DFT results

Crystal  Symmetry  Case  Method  Result
orthorhombic SrCaPdAg  Amm2  -  r²SCAN  plasma frequency 4.11 eV; rms Fermi velocity 6.14 ×10⁵ m/s; resistivity times mean free path 19.7 ×10⁻¹⁶ Ω m²; lowest plasma frequency 3.51 eV; highest plasma frequency 4.73 eV; resistivity times mean free path along best axis 16.3 ×10⁻¹⁶ Ω m²
trigonal LaAlSi2  P-3m1  -  r²SCAN  colour CIELAB (L*) 72; colour CIELAB (a*) 5; colour CIELAB (b*) -3; colour CIELAB (C*) 6
Y3IrO7  Cmcm  -  r²SCAN  sizes of spin moments (with spin-orbit coupling, Ir) 0.78 μB
Cu6AuAl  P-6m2  -  r²SCAN  volume 12.6 Å³ per atom
NaCl-type NpBi  -  recoil-free γ-ray resonance absorption by neptunium-237  r2SCAN+rVV10  isomer shift against NpAl2 (Np) 23 mm/s
trigonal NaCeSnCl6  P-31c  -  r2SCAN+U  electron density of states mass 21 m_e; effective density of conduction states at 300 K 2.4e+21 per cm³; distance to the next conduction band of its spin 0.00 eV; distance to the conduction bottom of the other spin 0.75 eV; hole density of states mass 28 m_e; effective density of valence states at 300 K 3.7e+21 per cm³
orthorhombic La3InGe2  Immm  -  r²SCAN  wavelength (dip in reflectance) 600 nm; reflectance (dip in reflectance) 48 %
ReO3-type ScF3  -  -  r²SCAN  bulk over shear modulus 2.25; longitudinal sound speed 7.79 km/s; transverse sound speed 4.12 km/s; mean sound speed 4.60 km/s; Debye temperature 540 K; minimum lattice thermal conductivity 1.4 W/(m K)
orthorhombic La2InSe  Cmcm  -  r2SCAN+rVV10  bulk modulus 61 GPa
monoclinic SnSbF5  Cc  -  r²SCAN  electron effective mass 1.40 electron masses
orthorhombic CsRbGa2As2O7  Imm2  -  r2SCAN+SOC  valence spin splitting 1 meV; conduction spin splitting 0.00 meV
monoclinic MgAgAl3  P21/m  -  r²SCAN  unscreened plasma energy of free electrons 5.88 eV; least unscreened plasma energy over polarisations 5.57 eV; lowest plasmon 13.43 eV; plasmonic quality −ε1/ε2 at 633 nm 0.80; sunlight absorbed by an opaque piece 22 %; daylight through a 10 nm film 12 %